Calculated properties

r2SCAN with semicore states predicts that an O atom (bonded to 3 In and 1 Zn at 1.96 to 2.28 Å) in InGaZnO4 (amorphous, low density, 5.53 g/cm³) (defect-free, quenched sample 2) (remark: such values missed their lab check; a learned potential made the glass) has a ¹⁷O quadrupole coupling C_Q (eQV_zz/h) of 2.65 MHz.